First-principles data

r²SCAN+rVV10 gives YRe4Si2 (yttrium rhenium silicide) (Cmmm, no. 65) a magnetic moment of 0.0 μB/atom. r²SCAN+rVV10 gives K2Sb4S7 (C2/c, no. 15) a magnetic moment of 0.0 μB/atom. r²SCAN+U predicts that MnFe2O5 (manganese iron oxide) (Cmcm, no. 63) has a magnetic moment of 0.0 μB/atom. HSE06 gives Be4SiO3N2 (I-4m2) a magnetic moment of 0.0 μB/atom. r²SCAN+rVV10 gives CsKIn2Sb8 (cesium potassium indium antimonide) (P2, no. 3) a magnetic moment of 0.0 μB/atom. r2SCAN predicts that Sr6YAl(BO3)6 (R-3, no. 148) has a magnetic moment of 0.0 μB/atom. r2SCAN gives Mg16Cr3S19 (magnesium chromium sulfide) (I4/mmm, no. 139) (remark: the magnetic order is undecided) a magnetic moment of 0.1 μB/atom. r2SCAN predicts that Fe3CoSi4 (iron cobalt silicide) (P3, no. 143) has a magnetic moment of 0.4 μB/atom. r2SCAN predicts that Nb4MoBe2Si (niobium molybdenum beryllium silicide) (I4/mcm, no. 140) has a magnetic moment of 0.0 μB/atom. r²SCAN+rVV10 gives HgSe2 (mercury selenide) (P3121, no. 152) a magnetic moment of 0.0 μB/atom. r2SCAN gives YRe2SiC (Cmcm, no. 63) a magnetic moment of 0.0 μB/atom. r²SCAN+rVV10 gives KNaGa2Sb8 (potassium sodium gallium antimonide) (Pmn21, no. 31) a magnetic moment of 0.0 μB/atom. r2SCAN predicts that Pt2US4 (platinum uranium sulfide) (I41/a, no. 88) has a magnetic moment of 0.3 μB/atom. r2SCAN gives ScNiAs (scandium nickel arsenide) (F-43m, no. 216) a magnetic moment of 0.0 μB/atom. r2SCAN gives intermetallic HfNbV3Mo (R3m, no. 160) a magnetic moment of 0.0 μB/atom. r2SCAN gives K2Cr3Hf4Si3O24 (C2, no. 5) a magnetic moment of 0.0 μB/atom. r²SCAN+rVV10 gives CuCd2InSe4 (copper cadmium indium selenide) (I-42m, no. 121) a magnetic moment of 0.0 μB/atom. r²SCAN+rVV10 predicts that Li2CaSnS4 (lithium calcium tin sulfide) (I-42m, no. 121) has a magnetic moment of 0.0 μB/atom. r2SCAN gives CuPtTe2 (copper platinum telluride) (P-3m1, no. 164) a magnetic moment of 0.0 μB/atom. HSE06 gives Zr3SnO8 (zirconium tin oxide) (P2, no. 3) a magnetic moment of 0.0 μB/atom. HSE06 gives ScTiSbO6 (P42nm, no. 102) a magnetic moment of 0.0 μB/atom. PBEsol gives InBi (indium monobismuthide) (P4/mmm, no. 123) a magnetic moment of 0.0 μB/atom. r2SCAN gives Cu2Ta4O11 (copper tantalum oxide) (C2/c, no. 15) a magnetic moment of 0.0 μB/atom. r²SCAN+rVV10 gives Ag6Sn3Ge4Si3P12 (R3, no. 146) a magnetic moment of 0.0 μB/atom.